Formula & Case & Theory & Remark & Result \\
\hline
Rh(C2H4)2Cp adsorbed on Rh(111) precovered with 5.1 H per nm² & 1.57 nm² cell & rev-vdW-DF2 & - & net Bader charge on the adsorbate 0.15 e; work function change on adsorption -1.31 eV; highest harmonic wavenumber of the adsorbate 3112 cm-1 \\
1,4-di-tert-butyl-1,4-diazabutadiene adsorbed on α-cristobalite SiO2(101) with 4.9 single silanols per nm² & molecular adsorption, coverage 0.61 nm⁻² & r2SCAN+rVV10 & - & net Bader charge on the adsorbate 0.11 e; vacuum level shift on adsorption -0.36 eV \\
MoO$_2$Cl$_2$ on θ = 0.25 ML O (hcp hollows, 2×2) on Ru(0001) & molecular adsorption, coverage 0.99 nm⁻² & r2SCAN+rVV10 & at best metastable, as a reacted form is lower in r2SCAN+rVV10 & net Bader charge on the adsorbate -0.50 e; work function change on adsorption 0.42 eV; magnitude of the adsorbate's Hirshfeld spin moment 0.73 μB \\
Hf(OtBu)4 adsorbed on bare Cu(111) & molecular adsorption, coverage 0.67 nm⁻² & r2SCAN+rVV10 & - & net Bader charge on the adsorbate -0.10 e; work function change on adsorption -1.19 eV \\
Ni(CO)$_4$ on the hydroxylated (0001) face of alpha-phase Al$_2$O$_3$ bearing 15.3 bridging OH nm⁻² & molecular adsorption, coverage 0.73 nm⁻² & r2SCAN+rVV10 & - & net Bader charge on the adsorbate 0.00 e; vacuum level shift on adsorption 0.19 eV \\
BCl$_3$(ads) on bare monoclinic-phase HfO$_2$(-111) & molecular adsorption, coverage 0.76 nm⁻² & r2SCAN+rVV10 & - & net Bader charge on the adsorbate 0.07 e; vacuum level shift on adsorption 0.61 eV \\
NH3 adsorbed on Mo(110) precovered with 1.7 (Cp) per nm² & 1.75 nm² cell & rev-vdW-DF2 & - & net Bader charge on the adsorbate 0.02 e; work function change on adsorption -0.27 eV; highest harmonic wavenumber of the adsorbate 3423 cm-1 \\
CH$_2$CH(O)CHC(ads) on Ir(111) & - & rev-vdW-DF2 & - & net Bader charge on the adsorbate -0.80 e; work function change on adsorption (one adsorbate per 1.03 nm²) -0.52 eV; highest harmonic wavenumber of the adsorbate 3016 cm-1 \\
CH3N(CH2)NH2 adsorbed on W(110) & - & rev-vdW-DF2 & - & net Bader charge on the adsorbate -0.46 e; work function change on adsorption (one adsorbate per 1.14 nm²) -1.29 eV; highest harmonic wavenumber of the adsorbate 3327 cm-1 \\
Mo(NtBu)2(NMe2)2 adsorbed on TiN(111), with a full layer of NH in the places of the next N & molecular adsorption, coverage 0.68 nm⁻² & r2SCAN+rVV10 & an idealized termination & net Bader charge on the adsorbate -0.01 e; work function change on adsorption -0.15 eV \\
Zr(NMe2)4 adsorbed on bare Ni(111) & molecular adsorption, coverage 1.20 nm⁻² & r2SCAN+rVV10 & - & net Bader charge on the adsorbate 0.01 e; work function change on adsorption -1.77 eV; magnitude of the adsorbate's Hirshfeld spin moment 0.02 μB \\
atomic H coadsorbed with a pre-existing Cl adlayer (8.1 atoms nm⁻²) on Si-terminated CoSi$_2$(111) & lateral cell area: 1.12 nm² & rev-vdW-DF2 & the surface itself rearranges & net Bader charge on the adsorbate -0.12 e; work function change on adsorption -0.04 eV; highest harmonic wavenumber of the adsorbate 2022 cm-1 \\
adsorbed cyclic CCCHCHCCCHCH on the IrAl(110) surface exposing both Al and Ir & - & rev-vdW-DF2 & - & net Bader charge on the adsorbate -1.79 e; work function change on adsorption (one adsorbate per 1.02 nm²) -0.96 eV; highest harmonic wavenumber of the adsorbate 3085 cm-1 \\
atomic O adsorbed on bare diamond(100), with symmetric dimers (2×1) & surface coverage 0.99 /nm² & r2SCAN+rVV10 & - & net Bader charge on the adsorbate -0.89 e; vacuum level shift on adsorption 0.04 eV; magnitude of the adsorbate's Hirshfeld spin moment 0.00 μB \\
Ni(cyclo[C(CHCH3)CHCHCHCH]) adsorbed on Ni-terminated δ-Ni2Si(100) (axes b < a < c) & - & rev-vdW-DF2 & - & net Bader charge on the adsorbate -0.30 e; work function change on adsorption (one adsorbate per 1.05 nm²) -0.77 eV; highest harmonic wavenumber of the adsorbate 3106 cm-1 \\
Al(N(CH3)2)(Me-amd) adsorbed on Al-terminated RuAl(100) & Me-amd: N,N'-dimethylacetamidinate & rev-vdW-DF2 & - & net Bader charge on the adsorbate -1.13 e; work function change on adsorption (one adsorbate per 1.61 nm²) -0.10 eV; highest harmonic wavenumber of the adsorbate 3004 cm-1 \\
cyclo[C(CH$_2$)CCHCHCH] adsorbate on PtSi(011) with Si termination (axes b < a < c) & - & rev-vdW-DF2 & - & net Bader charge on the adsorbate -1.43 e; work function change on adsorption (one adsorbate per 1.58 nm²) -0.15 eV; highest harmonic wavenumber of the adsorbate 3136 cm-1 \\
Cp adsorbed on Si-terminated MnP-type RhSi(011) (axes b < a < c) & - & rev-vdW-DF2 & - & net Bader charge on the adsorbate -0.48 e; work function change on adsorption (one adsorbate per 1.58 nm²) -0.29 eV; highest harmonic wavenumber of the adsorbate 3133 cm-1 \\